compound & space group & system & theory & remark & ε(0) & measured \\
\hline
lanthanum yttrium palladium oxide (LaY$_{3}$Pd$_{4}$O$_{10}$) & #6 & -2.4% biaxial strain in the (001) plane & DFT-PBEsol & - & 17.4 & - \\
titanite-type CaGe2O5 & C2/c & -3% uniaxial strain along [010], other dimensions held & DFT-r2SCAN & - & 10.9 & unstrained CaGe2O5 (phase not stated): static permittivity = 10.9 (ceramic, at 10 GHz) \\
ordered Ge$_{2}$Te$_{0.5}$Se$_{0.5}$S$_{2}$ & #1 & - & DFT-PBEsol & - & 10.4 & - \\
barium gallium niobium oxide (Ba$_{2}$GaNbO$_{6}$) & #225 & - & DFT-r2SCAN & - & 32.9 & - \\
Si$_{7}$C$_{5}$ & #157 & - & DFT (LDA) & - & 12.4 & - \\
K2HfH6 & P-62m & +1.5% biaxial strain in the (0001) plane, other dimensions held & DFT-r2SCAN & - & 7.2 & - \\
beryllium strontium arsenide (Be$_{2}$SrAs$_{2}$) & #164 & - & SOGGA & doubtful & 16.6 & - \\
intermetallic MgHfIrAl & #216 & - & PBEsol+D3(BJ)-ATM & - & 33.4 & - \\
BeCd$_{5}$S$_{4}$Se$_{2}$ & #8 & - & DFT-r2SCAN & - & 10.9 & - \\
Y2S3 & R-3 & on the lattice of Sc2S3 & DFT-PBEsol & - & 15.5 & - \\
AgGaGeSeS3 & P1 & - & DFT-PBEsol & - & 10.0 & - \\
radium selenide (RaSe$_{2}$) & #15 & on the lattice of RaS2 & DFT-PBEsol & doubtful & 16.3 & - \\
ordered CdBeS$_{1.5}$Se$_{0.5}$ & #160 & -1% uniaxial strain along [1-100] & DFT-PBEsol & - & 9.3 & - \\
Sr2SiO4 & I4/mmm & - & DFT-PBEsol & - & 16.6 & - \\
ordered CdSiP$_{0.5}$As$_{1.5}$ & #5 & - & DFT-PBEsol & doubtful & 15.3 & - \\
strontium molybdate & #15 & on the lattice of HgMoO4 & DFT-r2SCAN & - & 20.4 & unstrained SrMoO4 (I41/a): static permittivity = 9.49 (ceramic, microwave frequency) \\
silver tetracyanoborate & #215 & -2% uniaxial strain along [001] & DFT-r2SCAN & - & 3.1 & - \\
ordered Cd$_{0.25}$Zn$_{0.75}$Te & #160 & - & DFT-PBEsol & doubtful & 11.8 & - \\
BaHBrCl & #6 & -0.5% biaxial strain in the (001) plane & r²SCAN+D4 & - & 7.8 & - \\
CuAgB$_{2}$S$_{2}$Se$_{2}$ & #5 & - & DFT-r2SCAN & - & 9.9 & - \\
Sr2CN2BrI & Cm & on the lattice of Ba2CN2BrI & DFT-PBEsol & - & 10.7 & - \\
ordered CuZn$_{0.5}$Cd$_{0.5}$VO$_{4}$ & #12 & - & DFT-r2SCAN & - & 16.7 & - \\
ordered Mg$_{0.2}$Zn$_{0.8}$Te & #119 & - & DFT-PBEsol & - & 10.8 & - \\
CuAl$_{2}$PS$_{2}$ & #119 & - & DFT-PBEsol & doubtful & 9.6 & - \\
cesium silver rhodium fluoride (CsAg$_{2}$RhF$_{6}$) & #148 & - & DFT-PBEsol & - & 7.0 & - \\
sodium lead sulfide (Na$_{2}$Pb$_{2}$S$_{3}$) & #12 & -0.75% uniaxial strain along [001] & DFT-PBEsol & - & 41.2 & - \\
AgHgPS$_{4}$ & #7 & - & DFT-PBEsol & - & 13.3 & - \\
LiCuInAlTe$_{4}$ & #82 & +1% uniaxial strain along [110] & DFT-PBEsol & doubtful & 11.3 & - \\
PbZn4Te2Se3 & Cm & on the lattice of PbCd4Te2Se3 & DFT-r2SCAN & - & 16.0 & - \\
RbB$_{3}$S$_{5}$ & #1 & - & DFT-r2SCAN & - & 5.7 & - \\
ordered Cd$_{0.25}$Zn$_{0.75}$S$_{0.75}$Se$_{0.25}$ & #160 & on the lattice of MgZn3S3Se & DFT-PBEsol & doubtful & 9.3 & - \\
lithium lanthanum aluminum oxide (Li$_{2}$LaAlO$_{4}$) & #121 & +2.4% biaxial strain in the (110) plane & DFT-PBEsol & - & 15.3 & - \\